crystal & symmetry & case & theory & remark & result & observed \\
\hline
AuPbBi & #216 & - & MACE-MPA-0 (machine-learned potential) & - & mean atomic volume 29.6 Å3/atom & - \\
NiSnF6 & #148 & - & vdW-DF-C09 & doubtful: it relaxed to a cell whose proportions differ from the given one's by over 8% & maximum local spin moment 1.662 μB & - \\
AgGa4AlSe8 & #111 & - & SevenNet-l3i5 (machine-learned potential) & - & lowest zone-centre optic mode frequency (negative when imaginary) 39.34 cm⁻¹ & - \\
PdPt3Zn4 & P4/mmm & on the lattice of PdAu3Zn4 & DFT-LDA & - & computed Eg 0.00 eV & - \\
Rb6Cl2I3Br & #5 & - & r²SCAN & - & volumetric mass density 3.268 g/cm3; mean nearest-neighbour (NN) spacing 3.426 Å; lattice parameter a 8.680 Å; lattice constant b 15.02 Å; cell parameter along the c axis 8.672 Å; β angle of the conventional unit cell 110.2 ° & - \\
Ta2O5 (tantalum pentoxide) & #59 & - & TM & - & computed Eg 2.58 eV & Ta2O5 (phase not stated): band gap = 4.1 eV (approximate value) \\
ScLaZnIn & #216 & - & GGA-PBEsol & - & computed Eg 0.00 eV & - \\
TaPt2S3Se3 & P3m1 & -0.8% uniaxial strain along [1-100] & HSE06+D3(BJ) & - & computed Eg 0.00 eV & - \\
cubic perovskite BaMoO3 & - & under uniaxial strain of -1% in the [001] direction & OFR2 & - & density of electronic states g(E) within roughly 0.2 eV on either side of the Fermi level 0.377 states/eV per atom; elastic strain energy 0.799 meV atom⁻¹; σ (uniaxial, tension positive) -2.300 GPa & - \\
ordered NiS0.5Te0.5 & #115 & - & GGA-PBEsol & - & density of electronic states g(E) within roughly 0.2 eV on either side of the Fermi level 0.816 states/eV per atom; average Fermi velocity 3.382 10⁵ m/s & - \\
NbVW & P-3m1 & +1.8% shear strain between [0001] and [1-100] & r²SCAN & - & lowest zone-centre optic mode frequency (negative when imaginary) 134.1 cm⁻¹ & - \\
NiAs-type SnCu & - & - & RPA@r2SCAN & - & E_form -0.04 eV per atom & - \\